First-principles data

We ran r2SCAN meta-GGA on orthorhombic intermetallic Sc₃Pd₄Sn₄ (Immm) and found that its interband part of Im ε(ω) at a photon energy of 3 eV is 14 and its interband part of Im ε(ω) at a photon energy of 5 eV is 7.3.

We ran r2SCAN meta-GGA on monoclinic Sr₂GeSi₂ (C2/m) and found that its interband part of Im ε(ω) at a photon energy of 0.5 eV is 23, its interband part of Im ε(ω) at a photon energy of 0.75 eV is 22, its interband part of Im ε(ω) at a photon energy of 1 eV is 22, its interband part of Im ε(ω) at a photon energy of 1.25 eV is 15, its interband part of Im ε(ω) at a photon energy of 1.5 eV is 15 and its interband part of Im ε(ω) at a photon energy of 2 eV is 10.